Calculations on intermetallic Ba₃Au₉Sn₂ (Immm) with r²SCAN yield an unscreened Drude plasma energy of 3.66 eV, a minimum unscreened plasma energy over polarizations of 3.25 eV, an energy of the lowest-lying plasmon of 10.08 eV, a plasmonic figure of merit −ε′/ε″ at 633 nm of 0.47, a solar absorptance αs (opaque) of 37 % and a light transmittance τv of a 10 nm layer of 31 %.

Calculations on intermetallic Ti₂NbRh₃ (P4/mmm) with r²SCAN yield an unscreened Drude plasma energy of 4.46 eV, a minimum unscreened plasma energy over polarizations of 3.29 eV, an energy of the lowest-lying plasmon of 11.41 eV, a solar absorptance αs (opaque) of 39 %, a light transmittance τv of a 10 nm layer of 20 % and a spectral width of the indefinite-permittivity range of 0.00 eV.

With r²SCAN, we obtain for EuAl₂Si₂ (europium aluminum silicide) (P3̄m1) an unscreened Drude plasma energy of 2.48 eV, a minimum unscreened plasma energy over polarizations of 1.56 eV, an energy of the lowest-lying plasmon of 14.60 eV, a solar absorptance αs (opaque) of 58 %, a light transmittance τv of a 10 nm layer of 32 % and a spectral width of the indefinite-permittivity range of 0.00 eV.

Calculations on intermetallic HfTa₂Ru (Immm) with r²SCAN yield an unscreened Drude plasma energy of 5.38 eV, a minimum unscreened plasma energy over polarizations of 3.97 eV, an energy of the lowest-lying plasmon of 21.29 eV, a solar absorptance αs (opaque) of 41 %, a light transmittance τv of a 10 nm layer of 15 % and a spectral width of the indefinite-permittivity range of 0.00 eV.

With r²SCAN, we obtain for Pd₁₂SiBi₃ (P4/mmm) an unscreened Drude plasma energy of 3.56 eV, a minimum unscreened plasma energy over polarizations of 3.13 eV, an energy of the lowest-lying plasmon of 13.63 eV, a plasmonic figure of merit −ε′/ε″ at 633 nm of 0.15, a solar absorptance αs (opaque) of 38 % and a light transmittance τv of a 10 nm layer of 14 %.

Calculations on intermetallic Sc₄CuGa₃ (R3̄m) with r²SCAN yield an unscreened Drude plasma energy of 3.26 eV, a minimum unscreened plasma energy over polarizations of 3.10 eV, an energy of the lowest-lying plasmon of 13.90 eV, a solar absorptance αs (opaque) of 47 %, a light transmittance τv of a 10 nm layer of 23 % and a spectral width of the indefinite-permittivity range of 0.00 eV.

With r²SCAN, we obtain for LaCoCuGe2 (I-4m2) an unscreened Drude plasma energy of 4.55 eV, a minimum unscreened plasma energy over polarizations of 4.33 eV, an energy of the lowest-lying plasmon of 14.83 eV, a solar absorptance αs (opaque) of 47 %, a light transmittance τv of a 10 nm layer of 30 % and a spectral width of the indefinite-permittivity range of 0.00 eV.

Calculations on intermetallic Mg₃Ag₄Al (R3̄m) with r²SCAN yield an unscreened Drude plasma energy of 7.84 eV, a minimum unscreened plasma energy over polarizations of 7.55 eV, an energy of the lowest-lying plasmon of 8.77 eV, a plasmonic figure of merit −ε′/ε″ at 633 nm of 0.13, a solar absorptance αs (opaque) of 25 % and a light transmittance τv of a 10 nm layer of 16 %.

Calculations on ScMoB3 (Cmcm) with r²SCAN yield an unscreened Drude plasma energy of 3.57 eV, a minimum unscreened plasma energy over polarizations of 2.98 eV, an energy of the lowest-lying plasmon of 22.50 eV, a solar absorptance αs (opaque) of 44 %, a light transmittance τv of a 10 nm layer of 24 % and a spectral width of the indefinite-permittivity range of 0.00 eV.

Calculations on NiTeSe (P3m1) with r2SCAN+rVV10 yield an unscreened Drude plasma energy of 4.55 eV, a minimum unscreened plasma energy over polarizations of 4.43 eV, an energy of the lowest-lying plasmon of 19.47 eV, a plasmonic figure of merit −ε′/ε″ at 633 nm of 0.43, a solar absorptance αs (opaque) of 35 % and a light transmittance τv of a 10 nm layer of 22 %.

With r²SCAN, we obtain for intermetallic MgNiCu₂ (I4/mmm) an unscreened Drude plasma energy of 6.42 eV, a minimum unscreened plasma energy over polarizations of 6.20 eV, an energy of the lowest-lying plasmon of 10.79 eV, a plasmonic figure of merit −ε′/ε″ at 633 nm of 0.39, a solar absorptance αs (opaque) of 31 % and a light transmittance τv of a 10 nm layer of 26 %.

Calculations on YB₂C₂ (P4/mbm) with r²SCAN yield an unscreened Drude plasma energy of 5.22 eV, an energy of the lowest-lying plasmon of 1.66 eV, a width of the transparent region above the plasmon frequency of 0.00 eV, a plasmonic figure of merit −ε′/ε″ at 633 nm of 0.03, a solar absorptance αs (opaque) of 48 % and a light transmittance τv of a 10 nm layer of 65 %.

Calculations on Zr₃AuC (zirconium gold carbide) (Cmcm) with r²SCAN yield an unscreened Drude plasma energy of 3.01 eV, a minimum unscreened plasma energy over polarizations of 2.46 eV, an energy of the lowest-lying plasmon of 15.10 eV, a plasmonic figure of merit −ε′/ε″ at 633 nm of 0.14, a solar absorptance αs (opaque) of 46 % and a light transmittance τv of a 10 nm layer of 33 %.

With r²SCAN, we obtain for Ca₃Ga₂GeSi (Imm2) an unscreened Drude plasma energy of 2.73 eV, a minimum unscreened plasma energy over polarizations of 1.26 eV, an energy of the lowest-lying plasmon of 0.75 eV, an interband transition threshold of 0.68 eV, a width of the transparent region above the plasmon frequency of 0.00 eV and a solar absorptance αs (opaque) of 58 %.

Calculations on intermetallic Ba₅LaPt₄ (C2/m) with r²SCAN yield an unscreened Drude plasma energy of 2.37 eV, a minimum unscreened plasma energy over polarizations of 2.22 eV, an energy of the lowest-lying plasmon of 6.55 eV, a plasmonic figure of merit −ε′/ε″ at 633 nm of 0.08, a solar absorptance αs (opaque) of 56 % and a light transmittance τv of a 10 nm layer of 56 %.

Calculations on Ca₂HgSb (calcium mercury antimonide) (Amm2) with r2SCAN+rVV10 yield an unscreened Drude plasma energy of 2.75 eV, a minimum unscreened plasma energy over polarizations of 1.11 eV, an energy of the lowest-lying plasmon of 1.44 eV, a width of the transparent region above the plasmon frequency of 0.00 eV, a solar absorptance αs (opaque) of 56 % and a light transmittance τv of a 10 nm layer of 24 %.

Calculations on intermetallic MnFe₂Rh₃ (P4/mmm) with r²SCAN yield an unscreened Drude plasma energy of 4.76 eV, a minimum unscreened plasma energy over polarizations of 4.55 eV, a solar absorptance αs (opaque) of 42 %, a light transmittance τv of a 10 nm layer of 13 %, a spectral width of the indefinite-permittivity range of 0.00 eV and an interband ε2 averaged over 800–2500 nm of 20.

With r²SCAN, we obtain for MgZrAuIn (Pmmm) an unscreened Drude plasma energy of 4.54 eV, a minimum unscreened plasma energy over polarizations of 4.15 eV, an energy of the lowest-lying plasmon of 12.91 eV, a solar absorptance αs (opaque) of 47 %, a light transmittance τv of a 10 nm layer of 38 % and a spectral width of the indefinite-permittivity range of 0.00 eV.

Calculations on intermetallic PdAg₃ (I4/mmm) with r²SCAN yield an unscreened Drude plasma energy of 7.45 eV, a minimum unscreened plasma energy over polarizations of 7.31 eV, a plasmonic figure of merit −ε′/ε″ at 633 nm of 0.75, a solar absorptance αs (opaque) of 29 %, a light transmittance τv of a 10 nm layer of 39 % and a spectral width of the indefinite-permittivity range of 0.00 eV.

With r²SCAN, we obtain for La₂YSi₂ (lanthanum yttrium silicide) (P4/mbm) an unscreened Drude plasma energy of 1.99 eV, a minimum unscreened plasma energy over polarizations of 1.89 eV, an energy of the lowest-lying plasmon of 13.19 eV, a solar absorptance αs (opaque) of 49 %, a light transmittance τv of a 10 nm layer of 28 % and a spectral width of the indefinite-permittivity range of 0.00 eV.

Calculations on intermetallic Ba₂Au₄In₂Ga (I4/mmm) with r²SCAN yield an unscreened Drude plasma energy of 5.04 eV, a minimum unscreened plasma energy over polarizations of 4.93 eV, an energy of the lowest-lying plasmon of 10.51 eV, a plasmonic figure of merit −ε′/ε″ at 633 nm of 0.76, a solar absorptance αs (opaque) of 33 % and a light transmittance τv of a 10 nm layer of 39 %.

Calculations on SmIr₂Ge₂ (samarium iridium germanide) (P4/nmm) with r²SCAN yield an unscreened Drude plasma energy of 3.99 eV, a minimum unscreened plasma energy over polarizations of 2.15 eV, an energy of the lowest-lying plasmon of 18.67 eV, a solar absorptance αs (opaque) of 45 %, a light transmittance τv of a 10 nm layer of 28 % and a spectral width of the indefinite-permittivity range of 0.00 eV.

Calculations on Pd₅AgP (palladium silver phosphide) (P4/mmm) with r²SCAN yield an unscreened Drude plasma energy of 4.99 eV, a minimum unscreened plasma energy over polarizations of 4.83 eV, a plasmonic figure of merit −ε′/ε″ at 633 nm of 0.26, a solar absorptance αs (opaque) of 38 %, a light transmittance τv of a 10 nm layer of 27 % and a spectral width of the indefinite-permittivity range of 0.00 eV.

With r²SCAN, we obtain for intermetallic Pt₅Ag₃ (Amm2) an unscreened Drude plasma energy of 4.85 eV, a minimum unscreened plasma energy over polarizations of 4.02 eV, an energy of the lowest-lying plasmon of 23.85 eV, a plasmonic figure of merit −ε′/ε″ at 633 nm of 0.67, a solar absorptance αs (opaque) of 28 % and a light transmittance τv of a 10 nm layer of 23 %.